At the r²SCAN level, orthorhombic GeSi2O2 (P2221) shows a calculated density of 3.23 g/cc, a decomposition energy ΔEd (compound minus competing phases) of 59 meV per atom and a cohesive energy per atom of 5.53 eV per atom.
According to r²SCAN, tetragonal triiron boride (Fe3B) (P42/n) has a max. atomic moment of 2.67 Bohr magnetons, a magnetization of 2.14 T, a spin polarization ratio at the Fermi energy (absolute value) of 25 % and an energy of the lowest non-ferromagnetic order relative to the ferromagnetic state of 162 meV per magnetic atom. When Fe3B (tetragonal, I-4) is measured, the saturation magnetisation is 1.61 T (298 K).
According to r²SCAN, hexagonal Ni3Rh5 (P-6m2) has a mean atomic volume of 12.9 Å^3/atom.
At the r²SCAN level, SrAu4S3 (C2/m) shows an E_f of -0.63 eV per atom.
At the r²SCAN level, an orthorhombic Ta3W(015) slab (Immm) shows a surface energy σ of 3.05 J m⁻².
According to r²SCAN+rVV10, monoclinic Sc2Si2N4Se (P21) has a total magnetic moment per atom of 0.00 μB/atom.
According to r²SCAN+rVV10, orthorhombic NiPtS2 (Pmna) has a calculated density of 7.81 g/cc, a decomposition energy ΔEd (compound minus competing phases) of 31 meV per atom and a cohesive energy per atom of 4.78 eV per atom.
According to r²SCAN, rhombohedral SrSc2TiS6 (R-3) has an E_f of -2.04 eV per atom.
At the r²SCAN+D4 level, trigonal Ge2Sb2Po5 (P-3m1) shows an E_f of 0.03 eV per atom.
According to r²SCAN, cubic CrTi3N4 (Pm-3m) has a bulk modulus K of 284 GPa.
According to r²SCAN+rVV10, PdTe5 (P2/m) has a total magnetic moment per atom of 0.00 μB/atom.
At the r²SCAN level, monoclinic Cr2TiN2 (C2/m) shows a mean atomic volume of 10.3 Å^3/atom.
At the r²SCAN+U+rVV10 level, triclinic Co2Sb2O5 (P1) shows a total magnetic moment per atom of 0.00 μB/atom.
At the HSE06 level, 3C-carborundum shows a computed lowest direct bandgap of 5.72 eV. As measured, it has a smallest direct gap of 6.0 eV (cubic, 300 K).
At the r²SCAN level, chalcopyrite copper aluminum telluride shows a mean atomic volume of 27.4 Å^3/atom.
At the r²SCAN+rVV10 level, tetragonal Zr2SnO6 (P42/mnm) shows a total magnetic moment per atom of 0.00 μB/atom.